First-principles data

Compound  Space group  Theory  ΔEf [eV atom⁻¹]
tetragonal ScLuAl2O6  I-42m  PBEsol  -3.21